Computed values

[r2SCAN+U shifted to the HSE06 gap] BaDyFe4O7 [P1, no. 1] (remark: 4f levels left out): calculated blueshift of the absorption onset from the bandgap = 0.28 eV, direct absorption onset at α = 10 μm⁻¹ = 2.31 eV, absorption coefficient at 589 nm from direct transitions = 0.00 per μm, limiting efficiency of a 0.5-micrometre-thick solar cell based on the direct absorption spectrum = 13.8 %
[r2SCAN shifted to the HSE06 gap] Tl2Ag2US4 [C2/m, no. 12]: calculated blueshift of the absorption onset from the bandgap = 0.31 eV, direct absorption onset at α = 10 μm⁻¹ = 2.94 eV, absorption coefficient at 589 nm from direct transitions = 0.58 per μm, limiting efficiency of a 0.5-micrometre-thick solar cell based on the direct absorption spectrum = 15.4 %